DFT results

Q: What does HSE06 give for neutral V_{S} (site 1 of 2) in ordered Cs0.5Rb0.5NaS (space group No. 99) (supercell of 48 atoms)?
A: The calculated widest gap near the Fermi level is 2.125 eV and the calculated gap between filled and empty levels is 1.502 eV.

Q: What does rev-vdW-DF2 give for Si_{As} (next to 3 Se) in As2SSe2 (space group No. 2) (1 out of 12) (remark: doubtful: it includes the strain energy of another functional's geometry)?
A: The substitution energy is 0.02 eV.

Q: What does MACE-MPA-0 (machine-learned potential) give for I_{Te} (site 2 of 3) in ordered Hg0.6Zn0.4Te (space group No. 22) (1 out of 15)?
A: The substitution energy is 0.05 eV.

Q: What does r2SCAN give for a film with its surfaces parallel to the (100) planes of Co-Pd-Ni compound Co2Pd2Ni5 (approximately 10 Å thick, indexed in the unit cell of the ordered structure)?
A: The density of states within about 0.2 eV of the Fermi level is 1.014 states/eV per atom, the spin polarisation near the Fermi level is -71.09 % and the largest spin moment on one atom is 2.231 μB.